{"compound": "h-BN on monolayer WSe2", "system": "mean line of the regular B atoms inside the h-BN in a stack", "method": "r2SCAN ΔSCF on HSE06+D3(BJ) geometries", "remark": "one small model of the interface", "core-level B 1s binding energy (from the valence band maximum of monolayer WSe2, calibrated to one measured line) [eV]": 189.93}
{"compound": "perovskite phase of PbTiO3", "system": "(001) film at 0% biaxial strain, space group Amm2, pseudocubic axes a ≤ b, single domain at 0 K and fixed strain", "method": "r2SCAN+rVV10 with PBEsol's Born charges and ε∞", "remark": "this method missed its lab check; functionals disagree over twofold along one direction; the cell is polar, so this may be a frozen ferroelectric's response", "mean zero-frequency dielectric permittivity ε(0)": 333, "static εr perpendicular to the film surface": 398, "static dielectric tensor component εaa": 300, "εb(0)": 300, "static dielectric tensor component εcc": 398}